DFT results

Calculations on a vacancy of Si in 4H-SiC (space group P63mc) (4H polytype, charge -2, spin 1, on the quasi-cubic site of Si, about Cs symmetry, nucleus: C with 3 Si at 1.83 Å, with the most spin) with HSE06 hybrid DFT (remark: not fully relaxed) yield a carbon-13 contact hyperfine coupling of 60.7 MHz, an axial component b of the carbon-13 hyperfine tensor (A∥ = a + 2b) of 25.8 MHz, a Voronoi atomic spin population ρ of 0.595 electrons, a PAW-sphere s spin population of the atom of 0.027 electrons and a p-orbital spin population in the atom's PAW sphere of 0.294 electrons.